| Crystal | Symmetry | Method | Result |
|---|---|---|---|
| CaPdIn₄ | Cmcm | r²SCAN | d_NN(Pd–In) 2.69 Å; nearest-neighbour In–In distance 3.04 Å; d_NN(Ca–In) 3.23 Å |
| La5InAl5 | P-6m2 | r²SCAN | nearest-neighbour Al–Al distance 2.73 Å; d_NN(La–Al) 3.12 Å; d_NN(La–In) 3.27 Å |
| In₇Ga₄ | P6̄m2 | r²SCAN | d_NN(In–Ga) 2.80 Å; nearest-neighbour In–In distance 3.36 Å |
| ScMg₃Pd₂ | Fd3̄m | r²SCAN | d_NN(Sc–Pd) 2.70 Å; d_NN(Mg–Pd) 2.77 Å |